DFT results

Formula  Symmetry  System  Functional  Remark  Conduction band minimum below the vacuum level [eV]  lab value
tetragonal CaC4O4  I41/amd, No. 141  (110)-oriented surface, 9.7 Å film  rVV10  -  3.5  -
Ca4PbTe5  I4/mmm  (100) surface, 6.7 Å film  HSE06 hybrid DFT  -  4.0  -
rhombohedral In2O3  R-3, No. 148  (11-20)-oriented surface, 5.5 Å film  HSE06 hybrid DFT  -  4.9  In2O3 (Ia-3): electron affinity = 4.45 eV
trigonal MgBaAsH  P3m1, No. 156  (11-20)-oriented surface, 6.8 Å film  HSE06 hybrid DFT  -  2.2  -
orthorhombic InBi3Se6  Cmc21, No. 36  (100)-oriented surface, 11.5 Å film  DFT (PBEsol)  -  4.1  -
tetragonal Sc2YSb3  I4/mmm, No. 139  (100)-oriented surface, 4.2 Å film  r2SCAN meta-GGA  -  3.9  -
MoSTe  -  two-dimensional structure  HSE06 hybrid DFT  -  3.9  -
rhombohedral Hg2NaRbBr6  R-3, No. 148  (11-20)-oriented surface, 10.7 Å film  DFT (PBEsol)  doubtful: the cells may differ in a second way, such as a distortion that only some of them made, so their differences needn't come from the stated change  4.1  -
rhombohedral ErLiS2  R-3m, No. 166  (11-20)-oriented surface, 3.9 Å film  DFT (PBEsol)  -  5.1  -
hexagonal ZnKP  P63/mmc, No. 194  (11-20)-oriented surface, 8.1 Å film  DFT (PBEsol)  -  2.4  -
orthorhombic ordered Cd0.2Hg0.8Te  Imm2, No. 44  (100)-oriented surface, 9.2 Å film  HSE06 hybrid DFT  -  4.0  -
monoclinic MoW4S7Se3  Cm, No. 8  two-dimensional structure, 1 layer  DFT-LDA  doubtful  4.2  -